* amorphous SiO2 with 4.1 OH per nm², reaction O-H* + benzaldehyde → O-(benzaldehyde·H)*, 1.45 nm² cell: HSE06-D3(BJ)//r²SCAN+rVV10 (remark: not checked against measurements; one patch of a glass that a learned potential made; the slab has a lower form) adsorbed-product state energy with respect to the isolated reactants (with annealing of the surface) -1.09 eV
* the reaction RuO4* → RuO3* + O* on Ru(0001) precovered with 7.9 CO per nm², 1.02 nm² cell: r²SCAN+rVV10//rev-vdW-DF2 (remark: this method puts whole depositions too far uphill; a bond is so stretched that an adsorbate may be little more than its pieces; an adsorbed state may be short-lived; it may split as it lands; a ligand has nearly left the adsorbed molecule) reaction energy with each species adsorbed separately -1.07 eV
* clean molybdenum (110) surface, reaction MoO2Cl2 → MoOCl2* + O* at a full inhibitor layer of butanal (bound by butanal → C4H7O* + ½ H2; 5.9 per nm²), 1.54 nm² cell: r²SCAN+rVV10 (remark: not checked against measurements) reaction energy to the adsorbed products, relative to the separated reactants -2.12 eV
* the reaction Rh(CH2CHCH2)* + O* → Rh(CH2CHCH)* + OH* on Rh(211): r²SCAN+rVV10//rev-vdW-DF2 (remark: this method puts whole depositions too far uphill; the slab's lower magnetic state isn't used) reaction energy with each species adsorbed separately -0.22 eV